Simulation summary

Calculations on Li_i–As_N in GaN (charge +1, atom: Ga with 3 N at 1.89 to 1.99 Å, 1 As at 2.28 Å and 1 Li at 2.36 Å, 2.3 Å from the defect) with r2SCAN meta-GGA yield a ground-state partial charge on gallium from Bader analysis of 1.38 e and a defect-induced change in the Bader charge on gallium of -0.23 e.